Simulation summary

hexagonal La2O3, Zn at the La position, charge +1, spin 1, about Cs symmetry, nucleus: La with 7 O at 2.35 to 2.81 Å, 2.76 Å from the atom with the most spin, mean of 2 alike by DD-PBE0 on HSE06 geometries (remark: a lower, rearranged state exists; the isotropic part lacks core polarization) → ¹³⁹La isotropic hyperfine coupling constant -6.99 MHz, anisotropic ¹³⁹La hyperfine coupling constant b (A∥ = a + 2b) -0.62 MHz